Computed values

Co4Pt5Cu intermetallic (No. 123) by DFT-LDA → calculated VBM–CBM gap 0.00 eV
ZnGa6Al (P4/mmm), at 10 GPa by HSE → calculated VBM–CBM gap 0.00 eV
CaPt2ZnSn intermetallic (No. 129) by DFT-LDA → calculated VBM–CBM gap 0.00 eV
ordered GaSb0.25P0.75 (No. 186) by LAK → calculated VBM–CBM gap 1.13 eV
SrMnAl3 (Pm-3m) by HSE → calculated VBM–CBM gap 0.00 eV
MoCu3 intermetallic (No. 225), on the lattice of TiCu3 by TM → calculated VBM–CBM gap 0.00 eV
As4BeGe2Hg (No. 39) by HSE → calculated VBM–CBM gap 0.57 eV
WIrNi4 intermetallic (No. 216), -1.5% biaxial strain in the (001) plane by HSE03 → calculated VBM–CBM gap 0.00 eV
SrAg2GeS2Se2 (P1) by evGW@r2SCAN → calculated VBM–CBM gap 1.29 eV
Ti6CoPd intermetallic (No. 200) by HSE → calculated VBM–CBM gap 0.00 eV
KVCl6 (F-43m) by RS-DDH → calculated VBM–CBM gap 2.76 eV
AlAuSe4Si (No. 82) by MS2 → calculated VBM–CBM gap 1.69 eV
V2ZrPd4Ge2Si2 (Immm), on the lattice of Hf2ZrPd4Ge2Si2 by GGA-PBEsol → calculated VBM–CBM gap 0.00 eV
Fe8Co3Pt2Ni3 intermetallic (No. 38), -0.8% biaxial strain in the (100) plane by r²SCAN → calculated VBM–CBM gap 0.00 eV
TiMoTaC3 (C2/m) by HSE → calculated VBM–CBM gap 0.00 eV
lead-tin yellow type I (Pb2SnO4) (No. 139), at 3 GPa by HSE → calculated VBM–CBM gap 3.06 eV